DFT results

Ge (space group Fd$\bar{3}$m, cubic), periodically ordered alloy containing 1 Al_Ge per 16 Ge lattice sites, charge-neutral Ge$_{15}$Al cell with F$\bar{4}$3m symmetry
functional: r²SCAN
average cell edge a reduced to the host unit cell: 5.694 Å

bilayer of GaSe-type Ga2SSe (Se-Ga-Ga-S from the bottom) on HfS2 sliding from AbC AbbA to AbC BccB stacking, stacking notation starts at the bottom, capitals mark anions, common in-plane lattice imposed on the layers
functional: optB86b-vdW
remark: not checked against measurements; sensitive to the choice of valence shells
interlayer binding energy (in AbC AbbA stacking): 20.63 meV/Å²
sliding barrier out of AbC AbbA stacking: 19.31 meV per unit cell
ΔE/A for sliding out of AbC AbbA stacking: 1.676 meV Å⁻²
sliding barrier height leaving AbC BccB stacking: 7.09 meV per unit cell
peak interlayer shear stress (out of AbC AbbA stacking): 357 MPa